Calculated properties

| formula | symmetry | method | result |
|---|---|---|---|
| IrNi$_{3}$Sn$_{4}$Sr$_{2}$ | P$\bar{4}$m2, No. 115 | r2SCAN | electrons per atom (filled shells, Ni 3d) 9.0; band centre from the Fermi level (filled shells, Ni 3d) -1.71 eV; electrons per atom (filled shells, Ir 5d) 8.3; band centre from the Fermi level (filled shells, Ir 5d) -2.58 eV; electrons per atom (filled shells, Sn 5s) 1.5; band centre from the Fermi level (filled shells, Sn 5s) -7.68 eV |
| K$_{2}$NpS$_{6}$U$_{2}$ | C2/m, No. 12 | r²SCAN+rVV10 | electrons per atom (filled shells, Np 5f) 4.1; band centre from the Fermi level (filled shells, Np 5f) -1.09 eV; electrons per atom (filled shells, S 3p) 4.6; band centre from the Fermi level (filled shells, S 3p) -3.53 eV |
| AsMn$_{2}$Pd$_{5}$ | Pbam, No. 55 | r2SCAN | electrons per atom (filled shells, As 4p) 3.6; band centre from the Fermi level (filled shells, As 4p) -4.95 eV |
| AlCu$_{5}$P | P4/mmm, No. 123 | r2SCAN | electrons per atom (filled shells, Cu 3d) 9.7; band centre from the Fermi level (filled shells, Cu 3d) -3.56 eV; electrons per atom (filled shells, Al 3p) 2.9; band centre from the Fermi level (filled shells, Al 3p) -3.77 eV; electrons per atom (filled shells, P 3p) 4.3; band centre from the Fermi level (filled shells, P 3p) -4.87 eV |
| O$_{7}$SeTeZn$_{2}$ | P2$_{1}$, No. 4 | r2SCAN | electrons per atom (filled shells, Se 4p) 1.4; band centre from the valence band top (filled shells, Se 4p) -5.67 eV; electrons per atom (filled shells, O 2p) 5.0; band centre from the valence band top (filled shells, O 2p) -2.53 eV |
| Ir$_{4}$La$_{8}$Sr | C2/m, No. 12 | r2SCAN | electrons per atom (filled shells, La 5d) 2.1; band centre from the Fermi level (filled shells, La 5d) -2.15 eV; electrons per atom (filled shells, La 4f) 0.2; band centre from the Fermi level (filled shells, La 4f) -2.41 eV; electrons per atom (filled shells, Ir 5d) 8.0; band centre from the Fermi level (filled shells, Ir 5d) -2.88 eV |
| LiV3I8 | R-3m | r²SCAN+U+rVV10 | electrons per atom (filled shells, V 3d) 3.7; band centre from the Fermi level (filled shells, V 3d) -1.24 eV; electrons per atom (filled shells, I 5p) 5.4; band centre from the Fermi level (filled shells, I 5p) -2.43 eV |
| Rb2TlYCl6 | P21/c | r²SCAN+rVV10 | electrons per atom (filled shells, Rb 4p) 6.0; band centre from the valence band top (filled shells, Rb 4p) -8.97 eV; electrons per atom (filled shells, Tl 6s) 1.9; band centre from the valence band top (filled shells, Tl 6s) -2.76 eV; electrons per atom (filled shells, Tl 6p) 0.7; electrons per atom (filled shells, Y 4d) 1.6 |
| AgCl$_{6}$SnY | P$\bar{3}$1c, No. 163 | r²SCAN+rVV10 | electrons per atom (filled shells, Ag 4d) 9.9; band centre from the valence band top (filled shells, Ag 4d) -1.92 eV; electrons per atom (filled shells, Y 4d) 1.6; electrons per atom (filled shells, Sn 5s) 2.0; band centre from the valence band top (filled shells, Sn 5s) -4.82 eV; electrons per atom (filled shells, Sn 5p) 1.2 |
| F$_{12}$Mg$_{3}$SnTl$_{4}$ | Im$\bar{3}$m, No. 229 | r2SCAN | electrons per atom (filled shells, Tl 6s) 1.9; band centre from the valence band top (filled shells, Tl 6s) -3.19 eV; electrons per atom (filled shells, Tl 6p) 0.5; band centre from the valence band top (filled shells, Tl 6p) -4.26 eV; electrons per atom (filled shells, Sn 5s) 1.7; band centre from the valence band top (filled shells, Sn 5s) -3.04 eV |
| Tl3BiCl6 | P42/m | r²SCAN+rVV10 | electrons per atom (filled shells, Cl 3p) 5.4; band centre from the valence band top (filled shells, Cl 3p) -1.90 eV |
| Na$_{10}$Sn$_{12}$Yb | I$\bar{4}$3m, No. 217 | r2SCAN | electrons per atom (filled shells, Yb 5d) 1.8; band centre from the valence band top (filled shells, Yb 5d) -3.88 eV; electrons per atom (filled shells, Yb 4f) 13.8; band centre from the valence band top (filled shells, Yb 4f) -0.03 eV; electrons per atom (filled shells, Sn 5s) 1.5; band centre from the valence band top (filled shells, Sn 5s) -6.86 eV |
| CaPd | Pnma, No. 62 | r2SCAN | electrons per atom (filled shells, Pd 4d) 9.7; band centre from the Fermi level (filled shells, Pd 4d) -2.51 eV |
| Ba$_{8}$IrPt$_{3}$ | R$\bar{3}$m, No. 166 | r²SCAN+rVV10 | electrons per atom (filled shells, Ba 5p) 6.0; band centre from the Fermi level (filled shells, Ba 5p) -13.93 eV; electrons per atom (filled shells, Ir 5d) 8.9; band centre from the Fermi level (filled shells, Ir 5d) -1.69 eV; electrons per atom (filled shells, Pt 5d) 9.5; band centre from the Fermi level (filled shells, Pt 5d) -2.85 eV |
| Y2CuZn | P4/mmm | r2SCAN | electrons per atom (filled shells, Y 4d) 2.4; band centre from the Fermi level (filled shells, Y 4d) -1.89 eV; electrons per atom (filled shells, Cu 3d) 9.7; band centre from the Fermi level (filled shells, Cu 3d) -3.09 eV; electrons per atom (filled shells, Zn 3d) 9.9; band centre from the Fermi level (filled shells, Zn 3d) -7.32 eV |
| Li2PbCuF8 | Cmmm | r²SCAN+U | electrons per atom (filled shells, Pb 6s) 0.8; band centre from the valence band top (filled shells, Pb 6s) -7.33 eV; electrons per atom (filled shells, Pb 6p) 0.7; band centre from the valence band top (filled shells, Pb 6p) -4.20 eV; electrons per atom (filled shells, Cu 3d) 9.1; band centre from the valence band top (filled shells, Cu 3d) -2.33 eV |
| Pd$_{2}$SbSc | Fm$\bar{3}$m, No. 225 | r2SCAN | electrons per atom (filled shells, Sb 5p) 3.7; band centre from the Fermi level (filled shells, Sb 5p) -4.21 eV |
| Ga$_{2}$GeHf | I4/mmm, No. 139 | r2SCAN | electrons per atom (filled shells, Ge 4s) 1.3; band centre from the Fermi level (filled shells, Ge 4s) -8.99 eV; electrons per atom (filled shells, Ge 4p) 2.5; band centre from the Fermi level (filled shells, Ge 4p) -4.17 eV |
| CoGa$_{4}$Ir$_{2}$Sc | R$\bar{3}$m, No. 166 | r2SCAN | electrons per atom (filled shells, Ga 4s) 1.1; band centre from the Fermi level (filled shells, Ga 4s) -7.48 eV; electrons per atom (filled shells, Ga 4p) 2.2; band centre from the Fermi level (filled shells, Ga 4p) -4.25 eV |
| Ta4NbSe10 | R3m | r²SCAN+rVV10 | electrons per atom (filled shells, Ta 5d) 3.9; electrons per atom (filled shells, Nb 4d) 4.0; band centre from the Fermi level (filled shells, Nb 4d) -2.94 eV; electrons per atom (filled shells, Se 4p) 4.3; band centre from the Fermi level (filled shells, Se 4p) -3.14 eV |
| CsTl2In3I6 | C2/m | r²SCAN+rVV10 | electrons per atom (filled shells, Cs 5p) 6.0; band centre from the valence band top (filled shells, Cs 5p) -8.47 eV; electrons per atom (filled shells, Tl 6s) 1.9; band centre from the valence band top (filled shells, Tl 6s) -4.90 eV; electrons per atom (filled shells, Tl 6p) 1.0; electrons per atom (filled shells, In 5s) 1.9 |
| CuSe$_{5}$Sr$_{2}$Zr | Cmc2$_{1}$, No. 36 | r²SCAN+rVV10 | electrons per atom (filled shells, Cu 3d) 9.6; band centre from the Fermi level (filled shells, Cu 3d) -2.45 eV; electrons per atom (filled shells, Zr 4d) 2.7; electrons per atom (filled shells, Se 4p) 4.9; band centre from the Fermi level (filled shells, Se 4p) -2.36 eV |
| C$_{9}$H$_{9}$N$_{3}$O$_{2}$S$_{2}$ | P$\bar{1}$, No. 2 | r²SCAN+rVV10 | electrons per atom (filled shells, C 2p) 2.8; band centre from the valence band top (filled shells, C 2p) -4.73 eV; electrons per atom (filled shells, H 1s) 0.6; band centre from the valence band top (filled shells, H 1s) -5.58 eV; electrons per atom (filled shells, O 2p) 4.8; band centre from the valence band top (filled shells, O 2p) -3.39 eV |
| C$_{30}$H$_{16}$Cl$_{2}$CuN$_{4}$O$_{4}$ | P$\bar{1}$, No. 2 | r²SCAN+rVV10 | electrons per atom (filled shells, N 2p) 3.2; band centre from the valence band top (filled shells, N 2p) -5.93 eV; electrons per atom (filled shells, H 1s) 0.7; band centre from the valence band top (filled shells, H 1s) -5.83 eV; electrons per atom (filled shells, Cu 3d) 9.3; band centre from the valence band top (filled shells, Cu 3d) -2.08 eV |